Computed values

1. monoclinic HfO2 (space group P21/c), Nb on Hf's site next to Sn on Hf's site, charge -2, spin 1/2, about C1 symmetry, nucleus: Nb with 7 O at 1.95 to 2.28 Å, part of the defect and with the most spin: PBEsol on HSE06 geometries (remark: transition-metal guests' couplings missed their lab check; much of the isotropic part may be the PAW potential's error; the PAW potential put a test molecule's isotropic part far off; the orbital term is left out, and may be large) isotropic part of the ⁹³Nb hyperfine tensor -149 MHz
2. cubic diamond (C), B_C–Sn_C center, charge 0, spin 1/2, about C3v symmetry, nucleus: B with 3 C at 1.54 Å and 1 Sn at 1.94 Å, part of the defect and with the most spin: HSE06 e²qQ/h for ¹¹B 2.09 MHz, asymmetry parameter of the electric-field-gradient (EFG) tensor 0.00, Voronoi spin population of the atom 0.361 electrons, s-projected spin magnetization within the atom's PAW sphere 0.025 electrons, p-projected spin magnetization within the atom's PAW sphere 0.245 electrons
3. amorphous In-Ga oxide (In:Ga = 2:1), O atom (bonded to 4 In at 2.12 to 2.38 Å), defect-free, quenched sample 3: HSE06 on r²SCAN geometries (remark: such values missed their lab check; a learned potential made the glass) C_Q (e²qQ/h) of ¹⁷O 2.09 MHz
4. hydroxylated wurtzite ZnO(10-10) with 3.0 terminal OH, 3.0 bridging OH and 3.0 H2O per nm², Zr atom (in Cl3Zr; bonded to 3 Cl, and to 3 O of the surface) of the adsorbed product of the step O-H* + ZrCl4 → O-ZrCl3* + HCl, coverage 0.75 × 10¹⁴ cm⁻²: PBEsol ΔSCF on r²SCAN+rVV10 geometries (remark: not checked against measurements; the product may have lower forms; less sure, as electrons probably drifted into a level that the hole pulls down; less sure for a transition metal in a compound) ΔBE(Zr 3d5/2) vs. gas-phase ZrCl4 (reference Zr bonded to 4 Cl) -2.56 eV
5. fluorine-on-oxygen substitutional defect in Ga2O3 (amorphous), averaged across sites, E_F at the CBM, relative to half the F2 and half the O2 energies: r2SCAN (remark: a learned potential made the glass; not checked against measurements) ΔE_f (charge +1) 0.08 eV
6. reaction Rh(acac)(CO)2* → Rh(CH3C(O)CHC(CH2)O)(CO)2* + H* on Rh(111) precovered with 11.4 Al per nm², 1.57 nm² cell, acac: acetylacetonate: rev-vdW-DF2 (remark: this method missed its lab check on clean surfaces' barriers; the layer has a lower arrangement that the search missed; the surface itself rearranges; the search may have missed a lower arrangement of the layer; further bonds break past the saddle) energy of the activated complex relative to the reactant in the gas phase -2.87 eV
7. O-adsorbed Ir(111) (θ = 15.7 O/nm², initially adsorbate-free surface), reaction H2O(g) → O(surface) + H2(g), A = 0.76 nm² per surface cell: rev-vdW-DF2//r²SCAN+rVV10 (remark: r2SCAN+rVV10 missed its lab check; a rebuilt layer, which a real surface needn't reach) average reaction energy from zero to this coverage 1.20 eV
8. hexagonal Ru (space group #194), Mn solute atom at the (0001) surface, unreconstructed stepped (01-19) slab, A- and B-type steps alternating, terraces 10.5 Å wide on average, Mn impurity on an outermost-layer Ru site at the inner corner of the B step (close-packed, triangular microfacet), 8.1 Å of step per impurity: PBEsol vertical distance above the unrelaxed step edge -2.13 Å, lateral distance from the unrelaxed step edge (positive towards the lower terrace) 0.78 Å, minimum Mn-Ru distance 2.51 Å
9. wurtzite GaN with Mg on 8.33% of the cation sites and Ti on 8.33% of the cation sites, (0001) film at 0% biaxial strain, one quasi-random Ga40Mg4Ti4N48 cell, uniform polarization reversal through the layered hexagonal structure: r²SCAN+rVV10 V_TS per cation 21.80 Å^3, c/a ratio at the transition state 1.530, calculated E_gap (at the transition state) 1.97 eV
10. Si0.5Ge0.5(100)-(2×1), with one H on each dimer atom, etch step (*Ge)(*Si)Ge(OH)2 + H2O(g) → (*Ge)Ge(OH)3 + *SiH (H2O breaking the Ge-Si back bond; once the site has reacted with 1 H2O), at the Ge that starts bonded to O at 1.79, O at 1.80, Si at 2.40 and Ge at 2.44 Å, whose 2.40 Å bond breaks, 1.22 nm² cell: r²SCAN+rVV10 (remark: this method missed its lab check on barriers; one random arrangement of the alloy) activation energy from the adsorbed state 1.73 eV, E(TS) − E(separated reactants) 1.21 eV, reverse activation barrier 1.23 eV
11. Si2H6* → 2 SiH3* at the Si-terminated NiSi2(111) surface covered beforehand by 1.7 PF3 per square nanometre, lateral cell area: 1.15 nm²: harmonic transition-state theory on RPBE//rev-vdW-DF2 (remark: only an estimate, as no saddle converged) log10 of the reactive sticking probability at 300 °C, assuming no blocking by the layer -14.2
12. transition state of the gas-phase ligand exchange NbCp(CO)4 + AlCl3 → NbCl(CO)4 + AlCpCl2, elementary reaction 1 of 2 in the spin-singlet route: ωB97X-D3(BJ) magnitude of the imaginary wavenumber 104 cm⁻¹, total Hirshfeld charge of the reactant 1 fragment 0.26 e
13. monoclinic ZrO2 (space group #14), Tc_Zr, total magnetic moment 1 μB for q = -4 and 0 μB for q = -5: HISS (remark: one charge is never the lowest (negative U); such values missed their lab check) vertical absorption energy for exciting an electron from the defect at charge -5 to the conduction band 1.35 eV
14. bixbyite Y2O3, Ge_Y–N_O center, most stable geometry for each charge state: r2SCAN (remark: not checked against measurements) trap level E_t − E_v (+/0) 1.39 eV, pressure coefficient of the energy separation from the VBM up to the (+1/0) level -6 meV/GPa, pressure dependence of the (+1/0) level depth below E_C, d(E_C − E_T)/dP 33 meV/GPa
15. α-cristobalite SiO2(101) with 4.9 single silanols per nm², band of the antisymmetric Si-O stretch of O bonded to two Si (one mode per cell) at the reacting site before the step O-SiMe3* + ZrCl4 → O-ZrCl3* + SiMe3Cl (earlier: SiMe3(NMe2) binds at O-H and loses NMe2 as HNMe2), 1.6 nm² cell: PBEsol bond length averaged over the stretching bonds 1.637 Å
16. a single Ga adatom on Si(111), with one H on each top Si atom: rev-vdW-DF2 (remark: the same calculation in r2SCAN+rVV10 missed its lab check on barriers) lowest hopping diffusion barrier 0.085 eV
17. amorphous gallium zinc oxide with an atomic Ga:Zn ratio of 5:1, O atom (bonded to 2 Ga and 1 Zn; 3.06 Å from the defect) at an O vacancy holding one H (charge +1; as H on metal; the missing O was bonded to 2 Ga and 1 Zn; nearest metals Ga at 2.0 Å, Ga at 2.0 Å, Zn at 2.6 Å, Ga at 3.1 Å and Ga at 3.3 Å): LAK on r²SCAN geometries (remark: such values missed their lab check; a learned potential made the glass) C_Q (e²qQ/h) of ¹⁷O 5.97 MHz
18. cubic ZrC (space group #225), Ag_C, Δμ_i ≤ 0 and vacancy E_f ≥ 0 as the only bounds on the rich limits, no limits from other compounds: optB86b-vdW on r²SCAN geometries (remark: not checked against measurements) dissolution energy of Ag from bulk Ag (Zr-rich) 3.22 eV, dissolution energy of Ag from bulk Ag (C-rich) 4.40 eV
19. (44-81) twin boundary in WC-type TaN: PBEsol (remark: not checked against measurements; a lower structure may exist) interfacial energy of the grain boundary 2.700 J m⁻²
20. P/1T-PtSe2 monolayer (single adatom): r²SCAN+rVV10 nearest-neighbor Se distance at the saddle point of the minimum-barrier hop 2.29 Å, saddle-point height over the outermost atom of the clean surface, lowest-energy hopping path 1.52 Å, q_Bader at the saddle point of the easiest hop 0.14 e, absolute Hirshfeld spin moment of the adatom at the saddle point of the easiest hop 0.23 μB
21. gaseous GeCl3(NHtBu), name: (tert-butylamino)trichlorogermane: G0W0@ωB97X-D3(BJ)//ωB97X-D3(BJ) vertical ionization energy from occupied level 7 (counted from the HOMO, degenerate levels as one) 13.5 eV, vertical ionization energy from occupied level 8 (counted from the HOMO, degenerate levels as one) 13.8 eV, vertical ionization energy from occupied level 9 (counted from the HOMO, degenerate levels as one) 14.1 eV, vertical ionization energy from occupied level 10 (counted from the HOMO, degenerate levels as one) 14.3 eV, vertical ionization energy from occupied level 11 (counted from the HOMO, degenerate levels as one) 14.9 eV, vertical ionization energy from occupied level 12 (counted from the HOMO, degenerate levels as one) 15.8 eV
22. polar Pca2₁ phase of Hf0.5Zr0.5O2 with 9.38 cat.% Sc and 9.38 cat.% P, fully relaxed Hf13Zr13Sc3P3O64 supercell, one special quasi-random structure: r²SCAN+rVV10 (remark: not checked against measurements) calculated E_gap (counting any defect levels) 4.27 eV
23. ordered Hf0.5Zr0.5O2 (space group #7), W_Hf–v_O center, polar orthorhombic phase, Hf and Zr in alternate (001) planes, charge -1, spin 1/2, on the O site with 1 Hf and 2 Zr at a mean 2.11 Å, about C1 symmetry, nucleus: Hf with 7 O at 2.04 to 2.25 Å, 3.43 Å from the atom with the most spin: HSE06 (remark: hardly checked against measurements for such a metal; this charge is never the stable one; the ground state is unsure; the isotropic part lacks core polarization) smallest-magnitude principal value of the ¹⁷⁷Hf hyperfine tensor 16.5 MHz, ¹⁷⁷Hf A-tensor eigenvalue of intermediate magnitude 17.2 MHz, ¹⁷⁷Hf principal hyperfine coupling constant (largest in magnitude) 18.1 MHz
24. cubic OsAl (space group #221), W_Al, Δμ_i ≤ 0 and vacancy E_f ≥ 0 as the only bounds on the rich limits, no limits from other compounds: RPBE on r²SCAN geometries (remark: not checked against measurements) dissolution energy of W from bulk W (Os-rich) -0.59 eV, dissolution energy of W from bulk W (Al-rich) 0.13 eV